DFT results

formula, space group, experiment, theory, result
Ni3O4, C2/m, -, r2SCAN+U, mass density 5.79 g/cm³; N(E_F) 0.19 per eV per atom
MnFe2P, I-4, -, r2SCAN, mass density 6.88 g/cm³; E_hull (compound itself excluded from the hull) 76 meV/atom; cohesive energy 4.31 eV atom⁻¹; N(E_F) 0.51 per eV per atom
ceria (CeO2), Fm-3m, density = 7.22 g/cm³, r2SCAN, mass density 7.11 g/cm³; cohesive energy 6.94 eV atom⁻¹
LaNi4Sn2, I4/mcm, -, r2SCAN, mass density 8.66 g/cm³; E_hull (compound itself excluded from the hull) 6 meV/atom; cohesive energy 4.56 eV atom⁻¹; N(E_F) 0.56 per eV per atom
NbVO3(OH), Cc, -, r2SCAN+rVV10, mass density 4.97 g/cm³; E_hull (compound itself excluded from the hull) 53 meV/atom; cohesive energy 6.04 eV atom⁻¹
Hf3B4As, P-6m2, -, r2SCAN, mass density 11.29 g/cm³; E_hull (compound itself excluded from the hull) 116 meV/atom; cohesive energy 6.81 eV atom⁻¹; N(E_F) 0.28 per eV per atom
orthorhombic FeNa2Se2, Ibam, -, r2SCAN+rVV10, mass density 3.82 g/cm³; cohesive energy 3.47 eV atom⁻¹
CeMgPN, R-3m, -, r2SCAN, mass density 4.70 g/cm³; E_hull (compound itself excluded from the hull) 55 meV/atom; cohesive energy 4.79 eV atom⁻¹
monoclinic Cl13Cs3Lu2Mg2, C2, -, r2SCAN+rVV10, mass density 3.58 g/cm³; E_hull (compound itself excluded from the hull) 51 meV/atom; cohesive energy 4.05 eV atom⁻¹
orthorhombic O2Se, Pbcm, "O2Se (downeyite, P42/mbc): density = 4.161 g/cm³ (X-ray)", r2SCAN+rVV10, mass density 4.40 g/cm³; cohesive energy 3.52 eV atom⁻¹
cubic NiSiSr, P213, -, r2SCAN, mass density 4.66 g/cm³; E_hull (compound itself excluded from the hull) -27 meV/atom; cohesive energy 4.26 eV atom⁻¹; N(E_F) 0.20 per eV per atom
tetragonal BeGa2S4, I-4, -, r2SCAN, mass density 3.42 g/cm³; E_hull (compound itself excluded from the hull) 6 meV/atom; cohesive energy 3.98 eV atom⁻¹